Calculated properties

Li3Ni2O6Sb(010) surface in C2/m, slab thickness = 8.9 Å
functional: r2SCAN+rVV10
ionisation energy: 5.26 eV

YPdGa2Al4 in P4/mmm, neutral Ga interstitial, 32-atom cell
functional: r²SCAN
density of states within about 0.4 eV of the Fermi energy: 0.230 states/eV per atom

Sn9SrY2 in P4/mmm, neutral vacancy on the Sn sublattice (VSn) (site 4 of 4), periodic cell with 24 atoms
functional: r²SCAN
average outward breathing displacement of the defect's nearest neighbours: -0.013 Å
greatest distance moved by any host atom: 0.253 Å

ordered Sb2SSe0.5Te1.5 in Cm
functional: r2SCAN+D3(BJ)
electron effective mass: 0.54 m₀

Ca4Po3Te in Pm-3m
functional: HSE06
remark: doubtful: the differences between the cells may be largely numerical noise or rounding
compression modulus: 39 GPa

AuS4ScSn in Imma
functional: MACE-MPA-0+D3(BJ) (machine-learned potential)
elastic Debye temperature θD: 223.0 K

Al5Ni4Rh(101) surface in P4/mmm, slab thickness = 8.5 Å
functional: HSE06
work function Φ: 4.22 eV

AsIn3SSe2 in Pmn21, Sb-on-As substitution (SbAs), site fraction 1/4
functional: HSE06
calculated largest gap near EF: 1.023 eV
calculated gap between the highest occupied and lowest unoccupied levels: 1.023 eV

Ba4SbBiO in I4mm, (100) surface, 5.2 Å film
functional: r²SCAN
ionisation energy: 2.27 eV

Cs2I3Rb(100) surface in Immm, slab thickness = 8.0 Å
functional: HSE06
mean NN distance: 3.746 Å
distance between the top and bottom atomic planes of the slab: 5.410 Å
separation of the closest pair of atoms: 3.631 Å

Rh3Zn in R-3m, In-on-Zn substitution (InZn) (site 2 of 2), site fraction 1/9
functional: PBEsol
density of states within about 0.4 eV of the Fermi energy: 1.167 states/eV per atom

ordered KPbAs0.5Sb0.5 in P3m1
functional: OFR2
direction-averaged hole mass mh (harmonic mean): 0.415 m₀

KO6ScTi2(001) surface in C2/c, slab thickness = 8.8 Å
functional: EV93
ionisation energy: 5.33 eV

Al5Co2Rh2Ru(010) surface in Cm, slab thickness = 8.2 Å
functional: r2SCAN+rVV10
work function Φ: 4.88 eV

UAuSn in P63/mmc, (11-20) surface, 10.0 Å film
functional: PBEsol
net magnetic moment μ: 0.99 Bohr magnetons per atom

NbPRu(010) surface in Pnma, slab thickness = 5.6 Å
functional: PBEsol
work function Φ: 4.48 eV